DFT results

According to r2SCAN with half a core hole, an O atom (neighbours Ga at 1.85 Å (which has 4 O), In at 2.09 Å (5 O), In at 2.14 Å (4 O); 2.57 Å from the defect) at an O vacancy (charge +2; the missing O was bonded to 3 In; nearest metals In at 2.2 Å, In at 2.4 Å, In at 2.7 Å, Ga at 2.8 Å and Zn at 3.3 Å) in amorphous In-Ga-Zn oxide (In:Ga:Zn = 2:3:1) (remark: such values missed their lab check; a learned potential made the glass) has a shift of the onset of the O K-edge absorption (relative to the same atom without the defect) of -0.16 eV and a shift of the centroid of the O K-edge absorption (relative to the same atom without the defect) of -0.27 eV.